{"compound": "wurtzite GaN", "space_group": "P63mc", "system": "Fe on Ga's site next to S on N's site, charge +1, spin 5/2, about C3v symmetry, nucleus: Fe with 3 N at 1.93 Å and 1 S at 2.29 Å, part of the defect and with the most spin", "method": "r²SCAN on HSE06 geometries", "remark": "transition-metal guests' couplings missed their lab check; the orbital term is left out, and may be large", "isotropic component of the ⁵⁷Fe A tensor [MHz]": -3.74, "iron-57 axial hyperfine constant (A∥ − A_iso)/2 [MHz]": -0.22}